We ran r2SCAN on Al<sub>2</sub>LaCa (Amm2) and found that its net magnetic moment is 0.00 μB/atom. When Bi<sub>2</sub>AgLiSe<sub>4</sub> (P-3m1) is calculated with r2SCAN+rVV10, the net magnetic moment is 0.00 μB/atom. When IrFeCa<sub>3</sub>O<sub>6</sub> (R-3c) is calculated with r2SCAN, the net magnetic moment is 0.00 μB/atom. We ran r2SCANh on Ta<sub>3</sub>N<sub>5</sub> (Cmcm) and found that its net magnetic moment is 0.00 μB/atom. We ran PBEsol on KV3Te3 (P-6) and found that its net magnetic moment is 0.23 μB/atom. When MgRuSn4 (I4/mcm) is calculated with PBE, the net magnetic moment is 0.00 μB/atom. We ran r2SCAN+U on Co<sub>3</sub>B<sub>2</sub>O<sub>6</sub> (R3c) and found that its net magnetic moment is 0.00 μB/atom. We ran PBE on TiKIO<sub>6</sub> (P312) and found that its net magnetic moment is 0.00 μB/atom. We ran r2SCAN on UPt2 (Cmcm) and found that its net magnetic moment is 0.00 μB/atom. We ran r2SCAN on LiSi<sub>2</sub>BO<sub>6</sub> (P1) and found that its net magnetic moment is 0.00 μB/atom. We ran r2SCAN on ordered SiSb<sub>0.5</sub>As<sub>0.5</sub> (R3m) and found that its net magnetic moment is 0.00 μB/atom. When CoF<sub>4</sub> (I-43m) is calculated with r2SCAN, the net magnetic moment is 1.00 μB/atom. When SnCo<sub>4</sub>Hf (F-43m) is calculated with r2SCAN, the net magnetic moment is 1.00 μB/atom. We ran r2SCAN on Au<sub>4</sub>Rb<sub>5</sub>S<sub>8</sub>Cl (Pmmm) and found that its net magnetic moment is 0.00 μB/atom. We ran r2SCAN on GdRhBiH2 (P63/mmc) and found that its net magnetic moment is 0.00 μB/atom. When TiS<sub>2</sub> (P2<sub>1</sub>/m) is calculated with PBE, the net magnetic moment is 0.00 μB/atom. We ran r2SCAN+U on OsCrLaNaO<sub>6</sub> (P2<sub>1</sub>) and found that its net magnetic moment is 0.00 μB/atom. When Ca2CoO2Br2 (I4/mmm) is calculated with r2SCAN+U+rVV10, the net magnetic moment is 0.00 μB/atom. We ran r2SCAN on Al<sub>2</sub>Ni<sub>3</sub>FeLu<sub>2</sub> (Pn-3m) and found that its net magnetic moment is 0.00 μB/atom. We ran r2SCAN+rVV10 on HgBiOBr (P4/nmm) and found that its net magnetic moment is 0.00 μB/atom. When InMo6S8 (R-3) is calculated with r2SCAN, the net magnetic moment is 0.00 μB/atom. We ran r2SCAN on TaNaO<sub>3</sub> (Fddd) and found that its net magnetic moment is 0.00 μB/atom. We ran r2SCAN+D4 on Bi<sub>4</sub>Ge<sub>5</sub>Te<sub>11</sub> (R-3m) and found that its net magnetic moment is 0.00 μB/atom. We ran r2SCAN on Ho<sub>2</sub>CaO<sub>4</sub> (Fd-3m) (remark: 4f moments left out) and found that its net magnetic moment is 0.00 μB/atom. When KLi2CuO2 (C2/m) is calculated with r2SCAN, the net magnetic moment is 0.00 μB/atom. When Be<sub>2</sub>LiBO<sub>4</sub> (Pc) is calculated with r2SCAN, the net magnetic moment is 0.00 μB/atom. We ran r2SCAN on Cs<sub>3</sub>I<sub>2</sub>Cl<sub>3</sub> (P4/mmm) and found that its net magnetic moment is 0.00 μB/atom. We ran r2SCAN on Ru<sub>7</sub>U<sub>4</sub>As<sub>6</sub> (Im-3m) and found that its net magnetic moment is 0.00 μB/atom. When MnTiNaH<sub>6</sub> (F-43m) is calculated with PBE, the net magnetic moment is 0.00 μB/atom. When SnMgTl<sub>2</sub>S<sub>4</sub> (I-42m) is calculated with r2SCAN+rVV10, the net magnetic moment is 0.00 μB/atom. When Lu<sub>4</sub>Ba<sub>3</sub>O<sub>9</sub> (R3) is calculated with PBE, the net magnetic moment is 0.00 μB/atom. We ran r2SCAN on CoV<sub>6</sub>Sb (Pm-3) (remark: the magnetic order is undecided) and found that its net magnetic moment is 0.00 μB/atom.